Calculated properties

HSE06 on r²SCAN geometries run on Ge (Fd-3m), Cr on Ge's site at the Lomer edge dislocation, Burgers vector 1/2⟨110⟩, line along ⟨110⟩, glide plane (001), core structure: 5/7 ring, one defect per 16.1 Å of line (remark: not checked against measurements; an electronic state is unsure; the crystal between the cell's cores is strongly sheared) finished: most stable charge state at the dislocation core with the Fermi level 12% of the way up the gap = -2 e, thermodynamically stable defect charge state in bulk, E_F at 12% of the band gap above the VBM = 0.00 e, charge transition level ε(0/-1) in the bulk, relative to the VBM = 0.36 eV, charge transition level ε(-1/-2) in the bulk, relative to the VBM = 0.74 eV